compound  symmetry  theory  interband ε2 (3 eV)  interband ε2 (5 eV)
Mo₆WNb₅  No. 71  DFT (r2SCAN)  21  21